acid dissociation [Cr(C2H5O7P2)(H2O)4] ⇌ [Cr(C2H5O7P2)(OH)(H2O)3]⁻ + H⁺ in water, ligand, in any protonation state: 1-hydroxyethane-1,1-diphosphonate by LC-ωPBE-D3(BJ)/SMD//B3LYP-D4 with no outer waters and a literature proton hydration energy (remark: the same calculation in ωB97M-V/SMD missed its lab check; the method's mean absolute error on like measurements is 4.1 log units) → pKa at 25 °C 4.6
loss of H⁺ from [Ca(NH2OH)(H2O)7]²⁺ to form [Ca(NH2OH)(OH)(H2O)6]⁺ in aqueous solution, ligand, in any protonation state: hydroxylamine by r2SCAN-D4/SMD//B3LYP-D4 with 12 explicit outer waters (remark: the same calculation in ωB97M-V/SMD missed its lab check; the method's mean absolute error on like measurements is 2.6 log units) → pKa at 25 °C 9.3
loss of H⁺ from [Fe(C2H8N2)(H2O)4]²⁺ to form [Fe(C2H8N2)(OH)(H2O)3]⁺ in aqueous solution, ligand, in any protonation state: ethylenediamine by PBE0-D3(BJ)/SMD//B3LYP-D4 with no outer waters and a literature proton hydration energy (remark: the same calculation in ωB97M-V/SMD missed its lab check; the method's mean absolute error on like measurements is 4.1 log units) → pKa at 25 °C 11.6
formation of neutral [Ca(C2H6O7P2)(H2O)5] and H⁺ from the [Ca(C2H7O7P2)(H2O)5]⁺ cation in water, ligand, in any protonation state: 1-hydroxyethane-1,1-diphosphonate by r2SCAN-D4/SMD//B3LYP-D4 with no outer waters and a literature proton hydration energy (remark: the same calculation in ωB97M-V/SMD missed its lab check; the method's mean absolute error on like measurements is 4.0 log units) → pKa at 25 °C 0.1